Computed values

formula  space group  case  method  maximum host-atom displacement [angstrom]
trigonal zinc telluride (ZnTe)  P-3m1  neutral zinc self-interstitial (Zn_i), 36 atoms/cell  r2SCAN+D3(BJ)  0.032
Mg2Ir5AlB2  P4/mbm  neutral C interstitial, 40-atom cell  r2SCAN  0.401
rhombohedral Cu3Ni3Ti2  R32  neutral nickel antisite on the copper site (Ni_Cu), 32 atoms/cell  r2SCAN  0.054
trigonal SnSrP2O8  P-3  neutral interstitial hydrogen atom (H_i), 36 atoms/cell  r2SCAN  0.679
hexagonal ZrSSe  P6_3mc  neutral interstitial oxygen atom (O_i), 24 atoms/cell  r2SCAN+D3(BJ)  1.293
tetragonal In4PAsSb2  I-42m  neutral phosphorus self-interstitial (P_i), 32 atoms/cell  r2SCAN  0.941
trigonal Sn7Nb10  P-31m  neutral interstitial oxygen atom (O_i), 34 atoms/cell  r2SCAN  0.397
trigonal YSr2S3  P-3m1  neutral interstitial xenon atom (Xe_i), 24 atoms/cell  r2SCAN  2.216
HfZr3O8  I-42m  neutral Hf interstitial, 24-atom cell  r2SCAN  0.303
monoclinic sodium hexafluoroferrate  -  neutral fluorine monovacancy (V_F) (site 1 of 3), 40 atoms/cell  r2SCAN  0.707
Ag3PSe4  P-43n  neutral O interstitial, 32-atom cell  r2SCAN  0.515
Ba2Rh5Ge4  Fmmm  neutral N interstitial, 33-atom cell  r2SCAN  0.198
hexagonal Zn6Au6Ca  P6/mmm  neutral interstitial nitrogen atom (N_i), 39 atoms/cell  PBEsol  0.745
YRuIn5  P4/mmm  neutral Y interstitial, 28-atom cell  r2SCAN  0.311
monoclinic AlGa3N3As  Pm  neutral arsenic self-interstitial (As_i), 32 atoms/cell  r2SCAN  3.184
tetragonal Fe2TiZr  P4/mmm  neutral zirconium monovacancy (V_Zr), 32 atoms/cell  r2SCAN  0.204